Calculated properties

According to DFT-HSE06, an O atom (bonded to 2 Si at 1.61 to 1.68 Å with an angle of 135°; 1.6 Å from the defect's centre; 0.1 Å into the Si from the interface) at a Si dangling bond (backed by two Si and one O) (charge +1; 1.0 Å into the Si from the interface) in a stack of HfSiO4/Si(001) stack (remark: one small model of the interface) has an intrinsic-atomic-orbital (IAO) charge of O (ground state) of -0.87 e. According to DFT-HSE06, an O atom (bonded to 1 Si at 1.65 Å, 1 Hf at 2.08 Å and 1 Zr at 2.31 Å; 3.2 Å from the defect's centre; 0.9 Å into the orthorhombic Hf0.5Zr0.5O2 from the interface) at an O vacancy (charge +2; 1.9 Å into the amorphous SiO2 from the interface) in a stack of amorphous SiO2 with an orthorhombic Hf0.5Zr0.5O2(100) overlayer (remark: one small model of the interface; the alloy is an ordered stand-in; includes a wider rearrangement of the stack; atoms move off their sites; the defect has rebonded away from its first site) has an intrinsic-atomic-orbital (IAO) charge of O (ground state) of -0.87 e. According to DFT-HSE06, an O atom (bonded to 3 Al at 1.72 to 1.88 Å and 1 Zn at 2.08 Å; 2.4 Å from the defect's centre; 2.0 Å into the amorphous Al2O3 from the interface) at an O vacancy (charge +2; 0.1 Å into the amorphous Al2O3 from the interface) in a stack of amorphous Al2O3/amorphous InGaZn4O7 heterostructure (remark: one small model of the interface; includes a wider rearrangement of the stack) has an intrinsic-atomic-orbital (IAO) charge of O (ground state) of -0.95 e. At the DFT-HSE06 level, an O atom (bonded to 1 H at 0.97 Å, 1 Ga at 1.85 Å and 1 Zn at 1.94 Å; bonded to the added H; 1.5 Å into the amorphous InGaZnO4 from the interface) at Sn on Ga's site with added H (charge +2; 2.0 Å into the amorphous InGaZnO4 from the interface) in a stack of amorphous Al2O3 on amorphous InGaZnO4 (remark: one small model of the interface; includes a wider rearrangement of the stack) shows an intrinsic-atomic-orbital (IAO) charge of O (ground state) of -0.85 e. At the DFT-HSE06 level, an O atom (bonded to 1 Zn at 1.98 Å, 1 Hf at 2.01 Å and 1 In at 2.11 Å; 6.5 Å from the defect's centre; 0.7 Å into the amorphous In3GaZn2O8 from the interface) at an O vacancy with added 2 H (charge +4; 0.3 Å into the amorphous In3GaZn2O8 from the interface) in a stack of amorphous HfO2/amorphous In3GaZn2O8 heterostructure (remark: one small model of the interface; includes a wider rearrangement of the stack; the passivant doesn't stay bonded at the defect) shows an intrinsic-atomic-orbital (IAO) charge of O (ground state) of -0.95 e. At the DFT-HSE06 level, an O atom (bonded to 1 H at 1.02 Å and 1 Si at 1.58 Å with an angle of 109°; bonded to the added H; 1.3 Å into the amorphous SiO2 from the interface at the C face (000-1) of 4H-SiC) at interstitial H (charge -1; 0.5 Å into the amorphous SiO2 from the interface at the C face (000-1) of 4H-SiC) in a stack of SiO2 (nitrided) on SiC (4H polytype, polar planes) (remark: one small model of the interface; its carriers may lie in a trap of the stack's own; the H stays a proton, with its electrons on the stack's own atoms) shows an intrinsic-atomic-orbital (IAO) charge of O (ground state) of -0.89 e. At the DFT-HSE06 level, an O atom (bonded to 2 Si at 1.66 to 1.67 Å with an angle of 142°; 1.7 Å from the defect's centre; 0.1 Å into the amorphous HfO2 from the interface) at a Si dangling bond (backed by two Si and one O) (charge 0; spin moment 1 μB; 0.5 Å into the Si from the interface) in a stack of HfO2/Si(001) stack (remark: one small model of the interface) shows an intrinsic-atomic-orbital (IAO) charge of O (ground state) of -0.88 e. At the DFT-HSE06 level, an O atom (bonded to 1 H at 1.01 Å, 1 Zn at 2.09 Å and 2 In at 2.14 to 2.21 Å; bonded to the added H; 2.3 Å into the amorphous InGaZnO4 from the interface) at a Ga vacancy with added 2 H (charge -1; 2.4 Å into the amorphous InGaZnO4 from the interface) in a stack of amorphous SiO2/amorphous InGaZnO4 heterostructure (remark: one small model of the interface; includes a wider rearrangement of the stack; atoms move off their sites) shows an intrinsic-atomic-orbital (IAO) charge of O (ground state) of -0.85 e.